Calculated properties

Crystal, Symmetry, Case, Functional, Result
rock-salt tin telluride, Fm-3m, +1% uniaxial strain along [110], GGA-PBEsol, lowest optical-branch frequency at the BZ center (negative for an imaginary mode) 10.05 1/cm
cubic Ti-Au-Ga compound TiAu2Ga, Fm-3m, -, GGA-PBEsol, lowest optical-branch frequency at the BZ center (negative for an imaginary mode) 87.07 1/cm
LiCuGa2Se4, I-42m, -, GGA-PBEsol, lowest optical-branch frequency at the BZ center (negative for an imaginary mode) 66.20 1/cm
tetragonal CdSiBi2, I-42d, -1% uniaxial strain along [100], GGA-PBEsol, lowest optical-branch frequency at the BZ center (negative for an imaginary mode) 10.71 1/cm
rhombohedral Ni-Au-Sn compound Ni5AuSn6, R-3, -, SevenNet-l3i5 (machine-learned potential), lowest optical-branch frequency at the BZ center (negative for an imaginary mode) 52.48 1/cm
TiAl3-type TaPt3, -, -, GGA-PBEsol, "lowest optical-branch frequency at the BZ center (negative for an imaginary mode) 117.3 1/cm; ρab (phonon-limited, 300 K) 14.41 μΩ cm; ρph(300 K) along c 9.691 μΩ cm; electron-phonon coupling parameter 0.226; electron MFP at 300 K 12.39 nm"
ZrCoZn, Cmcm, -1.6% uniaxial strain along [001], r²SCAN, lowest optical-branch frequency at the BZ center (negative for an imaginary mode) 131.2 1/cm
monoclinic Pb4Hg2Se2TeS3, C2, on the lattice of Cd4Hg2Se2TeS3, GGA-PBEsol, lowest optical-branch frequency at the BZ center (negative for an imaginary mode) -28.20 1/cm
rhombohedral actinium thallium selenide (AcTlSe2), R-3m, -, GGA-PBEsol, lowest optical-branch frequency at the BZ center (negative for an imaginary mode) 39.76 1/cm; average high-frequency dielectric constant 7.658; polarization-averaged long-wavelength refractive index 2.767; refractive index difference ne − no -0.015
rhombohedral sodium strontium cesium chloride (NaSr2CsCl6), R3, on the lattice of NaSr2TlCl6, r²SCAN, lowest optical-branch frequency at the BZ center (negative for an imaginary mode) 35.76 1/cm; average high-frequency dielectric constant 2.496; polarization-averaged long-wavelength refractive index 1.580; refractive index difference ne − no -0.007
rhombohedral Hf-Cr-Mn compound Hf2Cr3Mn, R-3m, +1.2% uniaxial strain along [11-20], GGA-PBEsol, lowest optical-branch frequency at the BZ center (negative for an imaginary mode) 158.1 1/cm
tetragonal V-Pd-Rh compound V2Pd5Rh, I4/mmm, -, SevenNet-l3i5 (machine-learned potential), lowest optical-branch frequency at the BZ center (negative for an imaginary mode) -65.49 1/cm
tetragonal silver zinc lead sulfide (Ag2ZnPbS4), I-4, -1.5% biaxial strain in the (001) plane, GGA-PBEsol, lowest optical-branch frequency at the BZ center (negative for an imaginary mode) 33.81 1/cm
orthorhombic Y-Ni-Ga compound Y2Ni2Ga, Immm, "+1.5% biaxial strain in the (001) plane, other dimensions held", HSE, lowest optical-branch frequency at the BZ center (negative for an imaginary mode) 117.6 1/cm
CdGa2Se4, P-42m, -, HISS, lowest optical-branch frequency at the BZ center (negative for an imaginary mode) 64.16 1/cm
Ni2CuIn3, P-3m1, -, HSE, lowest optical-branch frequency at the BZ center (negative for an imaginary mode) 73.32 1/cm
Pt2AsTe, P-6m2, -, MACE-MPA-0 (machine-learned potential), lowest optical-branch frequency at the BZ center (negative for an imaginary mode) 38.99 1/cm
tetragonal Ga2AlAsSb2, I-4m2, -, HSE, lowest optical-branch frequency at the BZ center (negative for an imaginary mode) 60.19 1/cm
CdI2-type VI2, P-3m1, -3% uniaxial strain along [1-100], DFT-LDA, lowest optical-branch frequency at the BZ center (negative for an imaginary mode) 96.34 1/cm
Hf2ZrTiS4Se4, C2/m, -, r2SCAN+D3(BJ), lowest optical-branch frequency at the BZ center (negative for an imaginary mode) 27.34 1/cm
tetragonal zirconium rhodium germanide (Zr4RhGe), I422, -, PET-OMAD-S (machine-learned potential), lowest optical-branch frequency at the BZ center (negative for an imaginary mode) 92.27 1/cm
tetragonal cesium rubidium calcium phosphide (CsRbCa2P2), P4mm, -, r²SCAN, lowest optical-branch frequency at the BZ center (negative for an imaginary mode) 51.70 1/cm; mean κ_lat (T = 300 K) 2.120 W/(m·K); lattice thermal conductivity perpendicular to the c axis at 300 K 2.768 W/(m·K); κph ∥ c at 300 K 0.825 W/(m·K); mean κ_lat of the monoisotopic crystal at T = 300 K 2.145 W/(m·K)
orthorhombic thallium indium sulfide (TlInS), Cmcm, -1.6% biaxial strain in the (001) plane, PET-OMAD-S (machine-learned potential), lowest optical-branch frequency at the BZ center (negative for an imaginary mode) 23.48 1/cm
high-temperature tetragonal niobium oxyphosphate, -, +1.6% biaxial strain in the (100) plane, GGA-PBEsol, lowest optical-branch frequency at the BZ center (negative for an imaginary mode) 67.36 1/cm